Simulation summary

Sc2Cu3 (Fdd2) / r2SCAN / unscreened plasma energy of free electrons 2.96 eV / least unscreened plasma energy over polarisations 2.80 eV / lowest plasmon 12.83 eV / plasmonic quality −ε1/ε2 at 633 nm 0.90 / sunlight absorbed by an opaque piece 35 % / daylight through a 10 nm film 40 %
tetragonal ScMgNi (I4mm, #107) / r2SCAN / unscreened plasma energy of free electrons 4.73 eV / least unscreened plasma energy over polarisations 4.60 eV / lowest plasmon 12.47 eV / plasmonic quality −ε1/ε2 at 633 nm 0.12 / sunlight absorbed by an opaque piece 42 % / daylight through a 10 nm film 36 %
tetragonal LaAg2In2 (I4/mmm, #139) / r2SCAN / unscreened plasma energy of free electrons 5.16 eV / least unscreened plasma energy over polarisations 4.75 eV / lowest plasmon 10.60 eV / plasmonic quality −ε1/ε2 at 633 nm 0.44 / sunlight absorbed by an opaque piece 40 % / daylight through a 10 nm film 41 %
W2Mo5 (C2/m) / r2SCAN / unscreened plasma energy of free electrons 7.68 eV / least unscreened plasma energy over polarisations 7.58 eV / lowest plasmon 10.90 eV / sunlight absorbed by an opaque piece 35 % / daylight through a 10 nm film 15 % / width of hyperbolic range 0.00 eV
UNpMnFe (F-43m) / r2SCAN / unscreened plasma energy of free electrons 2.37 eV / lowest plasmon 15.13 eV / sunlight absorbed by an opaque piece 37 % / daylight through a 10 nm film 10 % / mean interband ε2 from 800 to 2500 nm 51
tetragonal Ba2PdPt3Ga4 (P-4m2, #115) / r2SCAN / unscreened plasma energy of free electrons 4.21 eV / least unscreened plasma energy over polarisations 2.48 eV / lowest plasmon 11.85 eV / plasmonic quality −ε1/ε2 at 633 nm 0.58 / sunlight absorbed by an opaque piece 36 % / daylight through a 10 nm film 35 %
orthorhombic Sr3Cu2Si3 (Cmcm, #63) / r2SCAN / unscreened plasma energy of free electrons 2.55 eV / least unscreened plasma energy over polarisations 1.29 eV / lowest plasmon 12.54 eV / sunlight absorbed by an opaque piece 53 % / daylight through a 10 nm film 35 % / width of hyperbolic range 0.38 eV
orthorhombic TaZnAl4 (Pmmm, #47) / r2SCAN / unscreened plasma energy of free electrons 5.64 eV / least unscreened plasma energy over polarisations 3.46 eV / lowest plasmon 17.39 eV / sunlight absorbed by an opaque piece 36 % / daylight through a 10 nm film 10 % / width of hyperbolic range 0.18 eV
Ni2In-type ytterbium(II) hydride / r2SCAN / unscreened plasma energy of free electrons 1.67 eV / least unscreened plasma energy over polarisations 1.39 eV / lowest plasmon 11.82 eV / interband onset 0.35 eV / sunlight absorbed by an opaque piece 67 % / daylight through a 10 nm film 47 %
rhombohedral Sc4Rh2Cu (R-3m, #166) / r2SCAN / unscreened plasma energy of free electrons 4.05 eV / least unscreened plasma energy over polarisations 3.87 eV / lowest plasmon 12.25 eV / plasmonic quality −ε1/ε2 at 633 nm 0.33 / sunlight absorbed by an opaque piece 46 % / daylight through a 10 nm film 37 %
TiNiCu (I4mm) / r2SCAN / unscreened plasma energy of free electrons 3.90 eV / least unscreened plasma energy over polarisations 3.21 eV / lowest plasmon 13.99 eV / interband onset 0.44 eV / sunlight absorbed by an opaque piece 48 % / daylight through a 10 nm film 18 %
monoclinic Sr2Ge2Si (C2/m, #12) / r2SCAN / unscreened plasma energy of free electrons 2.26 eV / least unscreened plasma energy over polarisations 1.57 eV / lowest plasmon 12.70 eV / sunlight absorbed by an opaque piece 55 % / daylight through a 10 nm film 35 % / width of hyperbolic range 0.00 eV
orthorhombic Hg3CdH4 (Immm, #71) / r²SCAN+rVV10 / unscreened plasma energy of free electrons 3.49 eV / least unscreened plasma energy over polarisations 0.35 eV / lowest plasmon 5.73 eV / sunlight absorbed by an opaque piece 53 % / daylight through a 10 nm film 46 % / width of hyperbolic range 0.90 eV
monoclinic SbP2 (C2/m, #12) / r²SCAN+rVV10 / unscreened plasma energy of free electrons 2.29 eV / least unscreened plasma energy over polarisations 1.51 eV / lowest plasmon 17.33 eV / sunlight absorbed by an opaque piece 53 % / daylight through a 10 nm film 31 % / width of hyperbolic range 0.00 eV
elemental bismuth-IV (Cmce, #64) / r²SCAN+rVV10 / unscreened plasma energy of free electrons 6.03 eV / least unscreened plasma energy over polarisations 5.72 eV / plasmonic quality −ε1/ε2 at 633 nm 0.79 / sunlight absorbed by an opaque piece 23 % / daylight through a 10 nm film 13 % / mean interband ε2 from 800 to 2500 nm 75
tetragonal TaW8 (I4/mmm, #139) / r2SCAN / unscreened plasma energy of free electrons 6.49 eV / least unscreened plasma energy over polarisations 6.41 eV / sunlight absorbed by an opaque piece 38 % / daylight through a 10 nm film 19 % / width of hyperbolic range 0.00 eV / mean interband ε2 from 800 to 2500 nm 28
cubic EuTl3 (Pm-3m, #221) / r2SCAN / unscreened plasma energy of free electrons 6.12 eV / lowest plasmon 10.44 eV / plasmonic quality −ε1/ε2 at 633 nm 1.7 / sunlight absorbed by an opaque piece 19 % / daylight through a 10 nm film 32 % / mean interband ε2 from 800 to 2500 nm 52
orthorhombic SnSb3 (Pmm2, #25) / r²SCAN+rVV10 / unscreened plasma energy of free electrons 6.61 eV / least unscreened plasma energy over polarisations 4.99 eV / lowest plasmon 4.82 eV / width of clear window above plasmon 0.00 eV / plasmonic quality −ε1/ε2 at 633 nm 0.87 / sunlight absorbed by an opaque piece 21 %
rhombohedral La3N2 (R-3m, #166) / r²SCAN+rVV10 / unscreened plasma energy of free electrons 3.25 eV / least unscreened plasma energy over polarisations 2.54 eV / lowest plasmon 11.85 eV / plasmonic quality −ε1/ε2 at 633 nm 0.09 / sunlight absorbed by an opaque piece 56 % / daylight through a 10 nm film 63 %
Hf2TaRu5B2 (P4/mbm) / r2SCAN / unscreened plasma energy of free electrons 2.73 eV / least unscreened plasma energy over polarisations 2.67 eV / sunlight absorbed by an opaque piece 49 % / daylight through a 10 nm film 14 % / width of hyperbolic range 0.00 eV / mean interband ε2 from 800 to 2500 nm 12
tetragonal YAuBi2 (I4/mmm, #139) / r²SCAN+rVV10 / unscreened plasma energy of free electrons 4.56 eV / least unscreened plasma energy over polarisations 2.66 eV / lowest plasmon 13.26 eV / plasmonic quality −ε1/ε2 at 633 nm 0.16 / sunlight absorbed by an opaque piece 34 % / daylight through a 10 nm film 14 %
ScMgGa (P63/mmc) / r2SCAN / unscreened plasma energy of free electrons 3.33 eV / least unscreened plasma energy over polarisations 3.02 eV / lowest plasmon 13.34 eV / plasmonic quality −ε1/ε2 at 633 nm 0.15 / sunlight absorbed by an opaque piece 46 % / daylight through a 10 nm film 34 %
hexagonal Pd6AlSb2 (P-62m, #189) / r2SCAN / unscreened plasma energy of free electrons 3.86 eV / least unscreened plasma energy over polarisations 3.79 eV / lowest plasmon 14.96 eV / plasmonic quality −ε1/ε2 at 633 nm 0.01 / sunlight absorbed by an opaque piece 41 % / daylight through a 10 nm film 20 %
SrPd4Cu2Ga (R-3m) / r2SCAN / unscreened plasma energy of free electrons 4.18 eV / least unscreened plasma energy over polarisations 3.18 eV / plasmonic quality −ε1/ε2 at 633 nm 0.45 / sunlight absorbed by an opaque piece 37 % / daylight through a 10 nm film 33 % / width of hyperbolic range 0.00 eV